Simulation summary

compound, space group, case, method, remark, E_vac − EF [eV]
Co2 Ir2 Ru1, -, "thin (0001)-oriented layer, slab thickness of about 10 Å, surface indexed in the ordered cell", PBEsol, -, 5.54
tetragonal Cu8 Fe1, No. 139, "(110) surface, 10.7 Å thick", EV93, not the ground state, 3.92
tetragonal Ir1 Rh1 Ti4, No. 123, "(101) surface, 5.8 Å thick", r2SCAN, -, 3.24
cubic Cr2 Ta1 W1, No. 225, "(110) surface, 4.3 Å thick", rev-vdW-DF2, -, 4.67
tetragonal N5 Sc1 Zr4, No. 87, "(110) surface, 15.2 Å thick", PBEsol, -, 2.38
orthorhombic Mg1 Ru5 Y6, No. 71, "(001) surface, 14.4 Å thick", PBEsol, -, 3.55
LaRhNiSi2, I-4m2, "(100) surface, 4.1 Å film", PBEsol, -, 3.92
orthorhombic Co2 In4 Sc5, No. 55, "(100) surface, 7.5 Å thick", PBEsol, -, 3.69